First-principles data

Task: estimate the r2SCAN meta-GGA result for a Mg substitutional on Ti (site 2 of 3) in Ti5Cu3 (space group P4/mmm) (1 in every 20 substituted).
Answer: substitution energy 0.99 eV

Task: estimate the TM result for neutral antisite S on the Nb sublattice (13-fold site) in Nb5S2 (space group P-1) (28-atom simulation cell).
Answer: electronic DOS in a window of about ±0.4 eV centered on the Fermi energy 0.697 states/eV per atom

Task: estimate the DFT (PBEsol) result for Ba2Pd4AuSn3 (space group P-4m2).
Answer: electronic DOS in a window of about ±0.4 eV centered on the Fermi energy 0.538 states/eV per atom

Q: What does PBEsol+DMFT give for CoPd (space group P-6m2)?
A: The long-time d-shell moment in the paramagnet (maximum over sites) is 1.840 Bohr magnetons and the maximum short-time (τ = 0) d-shell moment is 2.009 Bohr magnetons.